Calculated properties

Formula  Symmetry  System  Functional  Remark  Total magnetic moment per atom [Bohr magnetons per atom]
FePdNi  I4mm, tetragonal  -  PBEsol+SOC  -  1.25
Cu3Nb2O8  P-1, triclinic  -  vdW-DF-cx  not the ground state  0.00
BaSr2NiS3O  C2/c, monoclinic  -  HSE06  -  0.25
PrFe2SiGe  Cmcm, orthorhombic  -  PBEsol  -  0.32
D019 Fe3Ga  P63/mmc, hexagonal  -  PBEsol+SOC  -  1.59
Fe5Ge  C2/m  -  PBEsol  -  1.64
IrNi2MgB  P4/mmm  on the lattice of IrNi2InB  vdW-DF-C09  -  0.00
ZrVAs2  P63mc, hexagonal  -  PBEsol  not the ground state  0.22
NiPt2Pd  P4/mmm, tetragonal  -  r²SCAN  -  0.50
Cu2NiSiO4  P2/m, monoclinic  -0.8% axial strain in the [001] direction  LAK  -  0.25
Ti3Ag5  Amm2, orthorhombic  -  PBEsol  -  0.28
RuPtCoNi5  P4/mmm, tetragonal  -  r2SCAN+rVV10  -  1.04
Ca2EuLa3Zn3In3  Imm2  -  PBEsol+D3(BJ)+U  -  0.61
TaMo2CrN2  P4mm, tetragonal  -  HSE06  doubtful  0.33
TlCoF6  R-3, rhombohedral  -  PBEsol+U  -  0.50
Co3PtNi2  P3m1, trigonal  -  v2-sregTM  -  1.16